Calculated properties

hBN with C on B(-1,-2) B(0,-1) B(0,0) N(-1,-2) N(0,-1) N(0,0) at (+2, +2)% strain by ΔSCF with r²SCAN (spin-purified singlet) → zero-phonon transition energy 2.117 eV
CuF [P3_121] by r²SCAN → calculated density 5.64 g/cm³, cohesive energy 3.52 eV/atom
2.2×10¹³ cm⁻³ Ge-doped GaAs with +0.5% lattice strain by VASP (r²SCAN) → binding energy Eb 25.7 meV, r_rms 3.71 nm, freeze-out temperature Tf 36.6 K
NpOsB4 [Cmmm] by GGA-PBEsol → ΔE(f → empty bands) in the Hubbard-I limit 0.3 eV